Calculated properties

In the lab, CrSi2 (P6222) at ambient pressure shows a band gap of 0.3 eV (300 K).
Q: What does HSE06 hybrid DFT give for C40 chromium disilicide (under 10 GPa pressure)?
A: The calculated band gap Eg is 1.25 eV.

Q: What does r2SCAN meta-GGA give for Zr₃Ca₂O₈ (C2/m)?
A: The minimum optical phonon frequency ω_min at the Γ point (imaginary modes negative) is 108.8 cm^-1, the mean clamped-ion dielectric constant is 3.727 and the zero-frequency electronic refractive index (directional average) is 1.931.

Q: What does TASK give for Cd₃Be₂Te₅ (I-4m2)?
A: The hole effective mass mh* harmonically averaged over directions is 0.302 m0.

Task: estimate the r2SCAN+rVV10 result for selenium monosulfide (P1) (-1.5% biaxial strain parallel to (010)) (remark: doubtful: it relaxed to a cell whose proportions differ from the given one's by over 8%).
Answer: volume 25.6 Å³/atom

Q: What does MACE-MPA-0 (machine-learned potential) give for CdK₃H₅ (I4/mcm)?
A: The elastic tensor component C44 is 13.52 GPa, the Hill-averaged Poisson ratio is 0.290, the polycrystalline longitudinal sound velocity is 4.149 km/s, the speed of sound (shear waves, polycrystal) is 2.257 km/s and the Debye temperature from elastic constants is 279.2 K.

Task: estimate the r2SCAN meta-GGA result for ZrSc₂MgO (P4/mmm).
Answer: length of lattice vector a 4.434 Å, lattice constant c 4.564 Å, theoretical density 4.098 g cm⁻³, mean NN distance 2.414 Å and mean Sc–neighbor distance (2 nearest neighbors) 2.217 Å

Q: What does HSE06+D3 give for RuHfI₆ (P-31m) (+1.5% biaxial strain parallel to (0001))?
A: The calculated min. direct gap is 2.668 eV, the strain energy per atom is 0.447 meV per atom and the average in-plane stress (tensile positive) is 0.167 GPa.

Q: What does HSE06 hybrid DFT give for CdAu₂GeTe₄ (I-42m)?
A: The calculated band gap Eg is 0.00 eV.

Task: estimate the HSE06 hybrid DFT result for IrMo₃Nb₄ (Pmmm).
Answer: minimum optical phonon frequency ω_min at the Γ point (imaginary modes negative) 100.3 cm^-1

Task: estimate the r2SCAN meta-GGA result for Be2Zn4S5Se (P3m1).
Answer: E_f -0.99 eV per atom

Q: What does DFT (PBEsol) give for CGe₈Si₃ (P3m1)?
A: The minimum optical phonon frequency ω_min at the Γ point (imaginary modes negative) is 37.31 cm^-1.

Task: estimate the PET-OMAD-S (machine-learned potential) result for AlBAsSb (R3m).
Answer: E_f 0.33 eV per atom

Task: estimate the r2SCAN meta-GGA result for GaLa₇O₁₂ (P1).
Answer: E_f -3.40 eV per atom

Task: estimate the DFT-LDA result for Hf2Nb2C3N (Pmmm).
Answer: volume 11.3 Å³/atom

Task: estimate the DFT (PBEsol) result for SnCdCa (P6₃mc) (same cell size and shape as SrCdSn).
Answer: mean NN distance 3.054 Å and mean Ca-site bond distance (CN = 14) 3.561 Å

Q: What does RPA@r2SCAN give for Al₂CuZr (P4/mmm)?
A: The E_f is -0.44 eV per atom.

Task: estimate the HSE06 hybrid DFT result for GaInMgO₄ (R3m).
Answer: calculated band gap Eg 3.73 eV

Task: estimate the DFT-LDA result for Rb₃Cl₂Br (P-3m1) (remark: doubtful).
Answer: hole effective mass mh* harmonically averaged over directions 1.991 m0

Q: What does DFT (PBEsol) give for aluminum tetraoxycarbide (Cmc2₁) (-1% strain applied along the [010] axis)?
A: The strain energy per atom is 0.461 meV per atom and the axial stress under uniaxial loading (tensile positive) is -1.179 GPa.

Task: estimate the DFT (PBEsol) result for Co₄Fe₃Ge (P4/mmm) (under 2 GPa pressure).
Answer: minimum optical phonon frequency ω_min at the Γ point (imaginary modes negative) 130.7 cm^-1

Experiment gives unstrained LaFeO3 (orthorhombic perovskite, Pnma) a saturation moment per atom of 0.0088 μB (single crystal, in a saturating field, weak ferromagnetic moment of canted antiferromagnet).
Q: What does PBEsol+SOC give for rhombohedral lanthanum ferrite (-1% strain applied along the [0001] axis)?
A: The magnetic moment is 0.72 μ_B/atom.

Q: What does PET-OMat-S (machine-learned potential) give for BiAg₂AsO₆ (C2) (-1.2% strain applied along the [100] axis) (remark: without LO-TO splitting)?
A: The top zone-centre optical mode is 593 cm^-1.

Task: estimate the r2SCAN meta-GGA result for HfScP₂ (R-3m).
Answer: volume 18.2 Å³/atom

Task: estimate the r2SCAN meta-GGA result for AlGaIn₂P₄ (Cm) (-1.2% biaxial strain parallel to (100)).
Answer: length of lattice vector a 13.45 Å, unit-cell parameter b 3.970 Å, lattice constant c 6.873 Å, theoretical density 4.135 g cm⁻³, mean NN distance 2.401 Å and d_min(In–first shell) 2.491 Å